First-principles data

When M-fergusonite LuNbO<sub>4</sub> (ε_[010] = -1%, uniaxial) is calculated with MACE-MPA-0+D3(BJ) (machine-learned potential), the energy relative to the unstrained structure is 0.762 meV atom⁻¹ and the applied uniaxial stress (σ > 0 for tension) is -2.079 GPa. We ran HISS on ordered Ge<sub>6.5</sub>Si<sub>0.5</sub>C (space group Cm) (ε_[001] = -1%, uniaxial) and found that its energy relative to the unstrained structure is 1.087 meV atom⁻¹ and its applied uniaxial stress (σ > 0 for tension) is -1.511 GPa. When GaAl<sub>3</sub>As<sub>2</sub>P<sub>2</sub> (space group Pm) (ε_[010] = -3%, uniaxial) is calculated with SevenNet-0+D3(BJ) (machine-learned potential), the energy relative to the unstrained structure is 5.229 meV atom⁻¹ and the applied uniaxial stress (σ > 0 for tension) is -2.548 GPa. We ran PET-MAD-S 1.6+D3(BJ) (machine-learned potential) on AlB<sub>4</sub>N<sub>5</sub> (space group I-4m2) (under biaxial strain of -1.5% in the (100) plane, other dimensions fixed) and found that its energy relative to the unstrained structure is 8.553 meV atom⁻¹ and its mean in-plane normal stress in the tension-positive convention is -14.18 GPa. We ran DFT-r2SCAN on PtHgF6 (space group R-3) (-1.6% uniaxial strain along [0001]) and found that its energy relative to the unstrained structure is 0.329 meV atom⁻¹ and its applied uniaxial stress (σ > 0 for tension) is -0.418 GPa. We ran EAM (force field) on Ta2W5 (space group C2/m) (+1% biaxial strain in the (001) plane) and found that its energy relative to the unstrained structure is 4.589 meV atom⁻¹ and its mean in-plane normal stress in the tension-positive convention is 4.431 GPa. When Hg2Cd3Te5 (space group R3m) (+2% biaxial strain in the (11-20) plane) is calculated with Stillinger-Weber (force field), the energy relative to the unstrained structure is 5.991 meV atom⁻¹ and the mean in-plane normal stress in the tension-positive convention is 1.401 GPa. We ran SevenNet-l3i5 (machine-learned potential) on kotulskite (PdTe) (space group P6<sub>3</sub>/mmc) (applied [1-100]–[0001] shear of +1.12%) and found that its energy relative to the unstrained structure is 0.134 meV atom⁻¹ and its shear stress σ<sub>s</sub> is 0.173 GPa. We ran PET-OMAD-S (machine-learned potential) on Ti<sub>2</sub>NbCo<sub>4</sub>Ge<sub>4</sub> (space group Immm) (+0.75% (010) biaxial strain) and found that its energy relative to the unstrained structure is 1.558 meV atom⁻¹ and its mean in-plane normal stress in the tension-positive convention is 2.414 GPa. We ran DFT (LDA) on Ga<sub>3</sub>NAs<sub>2</sub> (space group I-4m2) (+0.8% (001) biaxial strain) and found that its energy relative to the unstrained structure is 1.045 meV atom⁻¹ and its mean in-plane normal stress in the tension-positive convention is 1.193 GPa. When SrCu<sub>6</sub>F<sub>8</sub> (space group R-3) (+2.25% (0001) biaxial strain) is calculated with DFT-r2SCAN, the energy relative to the unstrained structure is 2.459 meV atom⁻¹ and the mean in-plane normal stress in the tension-positive convention is 1.639 GPa. We ran r2SCAN+D3(BJ) on Sb2Se2Te (space group R-3m) (-1% uniaxial strain along [11-20]) and found that its energy relative to the unstrained structure is 0.578 meV atom⁻¹ and its applied uniaxial stress (σ > 0 for tension) is -0.649 GPa. We ran PET-OMAD-S (machine-learned potential) on Sc<sub>3</sub>O (space group P6<sub>3</sub>22) (under biaxial strain of +1.5% in the (0001) plane, other dimensions fixed) and found that its energy relative to the unstrained structure is 4.703 meV atom⁻¹ and its mean in-plane normal stress in the tension-positive convention is 2.863 GPa. We ran DFT-PBEsol on GeS<sub>2</sub> (space group I-42d) (under biaxial strain of +2% in the (100) plane, other dimensions fixed) and found that its energy relative to the unstrained structure is 2.610 meV atom⁻¹ and its mean in-plane normal stress in the tension-positive convention is 1.171 GPa. We ran SevenNet-0 (machine-learned potential) on SrPbCu<sub>4</sub>O<sub>6</sub> (space group C2/m) (ε_[100] = -3%, uniaxial) and found that its energy relative to the unstrained structure is 6.642 meV atom⁻¹ and its applied uniaxial stress (σ > 0 for tension) is -5.243 GPa. We ran PBEsol+D3(BJ) on a two-dimensional structure of Sn<sub>2</sub>GeSe<sub>6</sub> (isotropic in-plane strain of -1%) and found that its energy relative to the unstrained structure is 2.411 meV atom⁻¹ and its mean in-plane 2D stress (positive = tensile) is -0.970 N/m. When CsUTiTe5 (space group Pmma) (+1.6% biaxial strain in the (001) plane) is calculated with SevenNet-l3i5 (machine-learned potential), the energy relative to the unstrained structure is 1.836 meV atom⁻¹ and the mean in-plane normal stress in the tension-positive convention is 0.506 GPa. When Ta<sub>2</sub>W<sub>3</sub>C<sub>2</sub>N<sub>3</sub> (space group Amm2) (-1.5% (010) biaxial strain) is calculated with PET-MAD-S 1.6 (machine-learned potential), the energy relative to the unstrained structure is 10.68 meV atom⁻¹ and the mean in-plane normal stress in the tension-positive convention is -10.82 GPa. When Sn<sub>5</sub>Ge<sub>10</sub>Pb (space group P3m1) (-1% (0001) biaxial strain) is calculated with PET-OMat-S (machine-learned potential), the energy relative to the unstrained structure is 1.843 meV atom⁻¹ and the mean in-plane normal stress in the tension-positive convention is -1.015 GPa. We ran SOGGA on ordered Zr<sub>0.75</sub>Ti<sub>0.25</sub>Se<sub>2</sub> (space group Cmmm) (ε_[010] = +3%, uniaxial) and found that its energy relative to the unstrained structure is 9.107 meV atom⁻¹ and its applied uniaxial stress (σ > 0 for tension) is 3.893 GPa. When MnFe<sub>6</sub>Co (space group P4/mmm) (ε_[001] = +1.5%, uniaxial) is calculated with SevenNet-l3i5 (machine-learned potential), the energy relative to the unstrained structure is 0.243 meV atom⁻¹ and the applied uniaxial stress (σ > 0 for tension) is 0.422 GPa. When InGa3Al2N6 (space group C222) (-3% biaxial strain in the (001) plane, other dimensions held) is calculated with DFT (LDA), the energy relative to the unstrained structure is 28.82 meV atom⁻¹ and the mean in-plane normal stress in the tension-positive convention is -14.30 GPa. We ran DFT-r2SCAN on a sheet of ZrSnSSe3 (+2% uniaxial strain in its plane, at right angles to a shortest lattice vector) and found that its energy relative to the unstrained structure is 0.574 meV atom⁻¹ and its uniaxial membrane stress (negative in compression) is 0.372 N/m. We ran EAM (force field) on Ti<sub>5</sub>Co<sub>4</sub>Al (space group P4/mmm) (-3% (110) biaxial strain) (remark: doubtful: it relaxed to a cell whose proportions differ from the given one's by over 8%) and found that its energy relative to the unstrained structure is 15.73 meV atom⁻¹ and its mean in-plane normal stress in the tension-positive convention is -6.044 GPa. We ran TM on AgPS (space group Pnma) (applied [010]–[100] shear of +4.5%) and found that its energy relative to the unstrained structure is -0.796 meV atom⁻¹ and its shear stress σ<sub>s</sub> is -0.192 GPa. We ran DFT-r2SCAN on Cd<sub>6</sub>SnS<sub>3</sub>Se<sub>4</sub> (space group Cm) (under biaxial strain of +2% in the (001) plane, other dimensions fixed) and found that its energy relative to the unstrained structure is 7.533 meV atom⁻¹ and its mean in-plane normal stress in the tension-positive convention is 2.870 GPa. We ran DFT-r2SCAN on double perovskite LiLa<sub>2</sub>NbO<sub>6</sub> (ε_[001] = +0.5%, uniaxial) and found that its energy relative to the unstrained structure is 0.110 meV atom⁻¹ and its applied uniaxial stress (σ > 0 for tension) is 0.720 GPa. We ran PET-OMat-S (machine-learned potential) on ordered Al<sub>0.5</sub>Ga<sub>0.5</sub>Te (space group P4/nmm) (-1.5% (001) biaxial strain) and found that its energy relative to the unstrained structure is 2.611 meV atom⁻¹ and its mean in-plane normal stress in the tension-positive convention is -1.089 GPa. We ran MACE-MPA-0 (machine-learned potential) on FeZn6 (space group Fm-3m) (+2% biaxial strain in the (111) plane) and found that its energy relative to the unstrained structure is 6.302 meV atom⁻¹ and its mean in-plane normal stress in the tension-positive convention is 3.210 GPa. When Bi2TeI (space group R-3m) (-2.4% biaxial strain in the (0001) plane, other dimensions held) is calculated with r2SCAN+D3(BJ), the energy relative to the unstrained structure is 10.15 meV atom⁻¹ and the mean in-plane normal stress in the tension-positive convention is -1.841 GPa. When MoSiGe (space group P3<sub>2</sub>12) (-1.5% (11-20) biaxial strain) is calculated with PET-MAD-S 1.6 (machine-learned potential), the energy relative to the unstrained structure is 8.630 meV atom⁻¹ and the mean in-plane normal stress in the tension-positive convention is -6.681 GPa. When Nb (space group Im-3m) (-0.8% (110) biaxial strain) is calculated with ADP (force field), the energy relative to the unstrained structure is 1.612 meV atom⁻¹ and the mean in-plane normal stress in the tension-positive convention is -1.823 GPa.